Formula & Space group & Case & Theory & Remark & Result \\
\hline
GeS & - & neutral Ge monovacancy (V_Ge) in a sheet, 32-atom cell, Ge-rich growth conditions & r2SCAN+SOC & doubtful: it includes the strain energy of another functional's geometry & energy of formation 2.0 eV \\
ScLiI4 & C2/m & 2D slab, 2 ML & r2SCAN+D3(BJ) & - & valence band maximum below the vacuum level 6.4 eV \\
Zn2ZrY(110) & Fm-3m & 7.2 Å thick layer & BEEF-vdW & - & WF 3.9 eV \\
AlZn3Ag12 & P4/mmm & neutral Zn monovacancy (V_Zn) (site 1 of 2), calculated in a cell of 32 atoms & DFT-PBEsol & - & mean density of states in a window of roughly ±0.4 eV centred on EF 0.290 states/eV per atom \\
AlZr2Si2(100) & Immm & 7.7 Å thick layer & hybrid DFT (HSE06) & doubtful: it includes the strain energy of another functional's geometry & specific surface energy 1.9 J/m2 \\
ordered Cd0.8Hg0.2S0.4Te0.6 & Cm & - & DFT (r2SCAN) & - & avg. distance from Te to its 4 NNs 2.824 Å \\
Pb2MgS3(001) & Immm & 12.2 Å thick layer & r2SCAN+rVV10 & - & electron affinity χ 3.3 eV \\
WTi3Mo2C6 & C2/m & (100) surface, 4.6 Å film & DFT (r2SCAN) & - & WF 4.1 eV \\
Ni2ScLaSi2(11-20) & P-3m1 & 4.1 Å thick layer & hybrid DFT (HSE06) & - & calculated band gap 0.0 eV \\
PdPt7 & Fm-3m & Au on the Pt site (Au_Pt) (next to 12 Pt), 1 in every 28 substituted & MS-B86bl & doubtful: it includes the strain energy of another functional's geometry & ΔE_sub 0.4 eV \\
ordered Ta0.5Nb2.5Ir & P-4m2 & neutral Nb monovacancy (V_Nb) (site 1 of 2), calculated in a cell of 32 atoms & SOGGA & - & mean density of states in a window of roughly ±0.4 eV centred on EF 0.756 states/eV per atom \\
Sn3HgSbAs(100) & P21/m & 8.7 Å thick layer & BLYP & doubtful: it includes the strain energy of another functional's geometry & specific surface energy 0.0 J/m2 \\